DFT results

r2SCAN+rVV10 gives WF6 adsorbed on GaN(0001) with 3/4 of the surface Ga atoms capped by H (coverage 0.95 per nm², intact) (remark: the slab has an unscreened polarization field; a bond of the surface opens) an energy cost of deforming the surface to its adsorbed geometry of 0.89 eV, a molecular deformation energy on adsorption of 1.58 eV, an interaction energy between the distorted adsorbate and distorted surface of -3.43 eV and a nonlocal dispersion contribution to the adsorption energy of -0.40 eV.